## In-Ga-Zn oxide (amorphous, 5:1:3 metal atomic ratio), H atom (neighbours Zn at 1.65 Å (which has 3 O), In at 1.84 Å (4 O); nearest O at 2.59 and 2.67 Å) at interstitial H (charge -1; as H on metal; nearest metals Zn at 1.7 Å, In at 1.8 Å, Zn at 2.6 Å, Zn at 3.1 Å and Ga at 3.2 Å)
r2SCAN meta-GGA results
remark: such values missed their lab check, which had only other elements; a learned potential made the glass; usually not the lowest form at this charge
NQCC C_Q for ²H: 0.064 MHz
asymmetry parameter of the nuclear quadrupole interaction: 0.48

## low-density a-InGaZnO4 (ρ = 5.53 g/cm³), Ga atom (bonded to 4 O; to 5 O without the defect; 3.59 Å from the defect) at interstitial H (charge -1; as H on metal; nearest metals In at 1.9 Å, In at 2.3 Å, Ga at 3.2 Å, In at 3.2 Å and In at 3.3 Å)
r2SCAN meta-GGA results
remark: such values missed their lab check; a learned potential made the glass; usually not the lowest form at this charge
⁷¹Ga quadrupole coupling C_Q (eQV_zz/h): 17.0 MHz
asymmetry parameter of the nuclear quadrupole interaction: 0.72